{"formula": "Ca2Au4Zn3", "sg": "Cmce", "xc": "r²SCAN", "zz component of the Ca electric-field-gradient tensor in its principal axis system [×10²¹ V/m²]": 0.87, "EFG asymmetry (Ca)": 0.10, "absolute value of the nuclear quadrupole coupling constant of calcium [MHz]": 0.862, "highest Ca NQR frequency [MHz]": 0.185}
{"formula": "Ag2(HF)2(HF2)F2", "sg": "C2/c", "xc": "r²SCAN", "zz component of the Ag electric-field-gradient tensor in its principal axis system [×10²¹ V/m²]": -8.03, "EFG asymmetry (Ag)": 0.66}
{"formula": "LaYSc", "sg": "P3m1", "xc": "r²SCAN", "zz component of the Sc electric-field-gradient tensor in its principal axis system [×10²¹ V/m²]": 1.36, "EFG asymmetry (Sc)": 0.00, "absolute value of the nuclear quadrupole coupling constant of scandium [MHz]": 7.25, "highest Sc NQR frequency [MHz]": 1.55}
{"formula": "Sc3PdPt2", "sg": "P-3m1", "xc": "r²SCAN", "zz component of the Pd electric-field-gradient tensor in its principal axis system [×10²¹ V/m²]": 0.31, "EFG asymmetry (Pd)": 0.00, "absolute value of the nuclear quadrupole coupling constant of palladium [MHz]": 5.02, "highest Pd NQR frequency [MHz]": 1.51}